First-principles data

PBEsol+SOC predicts that tetragonal Fe2YGe2 (space group I4/mmm) (+0.75% isotropic strain within the (001) plane) has a net spin moment of 0.16 μB per atom. r²SCAN+rVV10 gives hexagonal Laves phase Co3Mn2Ge (ε_biax = -1.5% in the (11-20) plane, all other strains zero) a computed energy band gap of 0.00 eV.